- ScCuSe₂ in P4/mmm, #123: PET-OMat-S (machine-learned potential) (remark: without LO-TO splitting) highest optical phonon frequency at Γ 233 cm-1
- ordered Al₂Sn₀.₅Si₀.₅Te in I4̄, #82, keeping the Al₄SnSiSe₂ lattice: DFT-PBEsol lowest optical-branch frequency at the BZ center (negative for an imaginary mode) 20.78 cm-1